the gas-phase dissociative electron attachment e⁻ + ZnCl2(py) → ZnCl(py) + Cl⁻, py: pyridine by ωB97M-V//ωB97X-D3(BJ) (remark: not checked against measurements) → 0 K thermochemical limit for the reaction 1.20 eV